formula, space group, method, result
C6H3N5, "P21/c, no. 14", r2SCAN+rVV10, hole effective mass along [010] 7.0 m0; effective mass of holes at an angle of 9° to [101] 7.0 m0; effective mass of holes at an angle of 4° to [10−1] 17 m0
Mg2Rh2As, P4/mbm, r2SCAN meta-GGA, volume-specific absorption cross-section σ_abs/V of a small sphere in H₂O (400–700 nm) 19 μm²/μm³; volume-specific absorption cross-section σ_abs/V of a small sphere in H₂O (700–1350 nm) 7.5 μm²/μm³
Fe3(SO4)2(OH)5·2H2O, "P1, no. 1", r2SCAN+U+rVV10, VB effective density of states at 300 K 2.9e+20 cm^-3; valence-band separation Ev1 − Ev2 within the VBM spin channel 0.06 eV
Rb3Na2AgF9, C2/m, r2SCAN meta-GGA, resistivity–mean free path product along the worst axis 268 ×10⁻¹⁶ Ω m²; spin polarization of the current 100 %
C12H12CuN12, "C2/c, no. 15", r2SCAN+rVV10, ∂Eg/∂p -7.6 meV/GPa; calculated volume deformation potential of the band gap aV 0.12 eV; calculated dE_g^dir/d ln V 0.10 eV; hydrostatic bulk modulus 16.0 GPa
VNi3Pd12, P4/mmm, r2SCAN meta-GGA, magnetic moment per atom 0.27 μ_B/atom
K2SBr6, "Fm-3m, no. 225", r2SCAN+rVV10, Vzz(K) 0.00 ×10²¹ V/m²; Vzz(S) 0.00 ×10²¹ V/m²; Vzz(Br) 52.3 ×10²¹ V/m²; (Vxx − Vyy)/Vzz at the Br site 0.00; absolute value of the nuclear quadrupole coupling constant of bromine 391 MHz; highest ν_NQR(Br) 195 MHz
WMo3Te2Se6, P-6m2, r2SCAN+rVV10, stiffness coefficient c11 176 GPa; stiffness coefficient c12 41.1 GPa; stiffness coefficient c13 11.4 GPa; stiffness coefficient c33 47.4 GPa; stiffness coefficient c44 16.2 GPa
InZnCoZr, "F-43m, no. 216", r2SCAN meta-GGA, N(EF) 0.26 per eV per atom
Ca2TiMoO6, P-1, r2SCAN+U, elastic shear modulus 96.3 GPa; Young's modulus 246 GPa; Poisson's ratio (μ) 0.28; ρ_calc 4.58 g/cm3; hydrostatic bulk modulus 185 GPa; Ranganathan–Ostoja-Starzewski anisotropy index 0.23
AuPd5, "C2/m, no. 12", r2SCAN meta-GGA, dNN(Pd–Pd) 2.78 Å; closest Pd–Au contact distance 2.79 Å
In2SrSe2S2, "Cccm, no. 66", r2SCAN+rVV10, bulk modulus B0 37 GPa
ZnMn3P4O14, "P21/c, no. 14", r2SCAN+U, "electron DOS mass mde 0.35 m0; Nc at 300 K 5.2e+18 cm^-3; CB1–CB2 separation within the CBM spin channel 0.84 eV; energy offset to the CBM of the other spin channel 0.09 eV; hole effective mass 42 m0; m*_DOS,h 17 m0"
ordered RbYTe0.5Se1.5, "P3m1, no. 156", r2SCAN+rVV10, ΔEf -1.93 eV/atom
BaS6, "Pbca, no. 61", r2SCAN+rVV10 shifted to the HSE06 gap, long-wavelength limit of the optical refractive index n∞ 2.52; high-frequency dielectric constant ε∞ 6.36; index of refraction n for 589 nm light 3.22; long-wavelength birefringence 0.594; birefringence at a wavelength of 589 nm 1.320; absorption threshold for vertical transitions at α = 1 μm⁻¹ 1.99 eV
AuPt2Ru, "R-3m, no. 166", r2SCAN meta-GGA, "ħω_p (intraband, unscreened) 6.57 eV; minimum unscreened plasma energy over polarizations 5.63 eV; −Re(ε)/Im(ε) at a wavelength of 633 nm 0.70; solar absorptance of an opaque sample 23 %; luminous transmittance of a 10 nm thick film 15 %; width of the photon-energy range with hyperbolic dispersion 0.00 eV"
Ba8MgIn2, Immm, r2SCAN meta-GGA, μ_0M_s 0.047 T; spin polarisation P(EF) 45 %
Al2NbTi3, "P-3m1, no. 164", r2SCAN meta-GGA, "ε″ (interband, 3 eV) 19; ε″ (interband, 5 eV) 6.6"
Au4Cu15Pt, "P4/mmm, no. 123", r2SCAN meta-GGA, average net Bader charge per Pt atom -0.70 e; average net Bader charge per Cu atom 0.20 e; average net Bader charge per Au atom -0.58 e
Ba2MgCu3As4, P-4m2, r2SCAN meta-GGA, reflectance at a wavelength of 450 nm 37 %; reflectance at a wavelength of 550 nm 34 %; reflectance at a wavelength of 633 nm 30 %; reflectance at a wavelength of 650 nm 29 %
Bi12Pd4Sr, "Im-3, no. 204", r2SCAN+rVV10, reflectance at a wavelength of 450 nm 59 %; reflectance at a wavelength of 550 nm 62 %; reflectance at a wavelength of 633 nm 66 %; reflectance at a wavelength of 650 nm 66 %
AuFeSrP, "P4/nmm, no. 129", r2SCAN meta-GGA, site-averaged Fe spin moment (incl. induced contributions) 2.59 μ_B
AuRh2Y6Te3, "C2/m, no. 12", r2SCAN+rVV10, avg. Bader vol. (Y) 16.4 Å³; avg. Bader vol. (Rh) 33.1 Å³; avg. Bader vol. (Au) 34.9 Å³; avg. Bader vol. (Te) 40.2 Å³
Ta2GeC, "P63/mmc, no. 194", r2SCAN meta-GGA, "plasma frequency 4.78 eV; rms Fermi velocity ⟨v_F²⟩^(1/2) 6.55 ×10⁵ m/s; ρ·λ 15.2 ×10⁻¹⁶ Ω m²; lowest plasma frequency ωp 4.53 eV; ωp,max 5.24 eV; ρλ product along the best axis 12.9 ×10⁻¹⁶ Ω m²"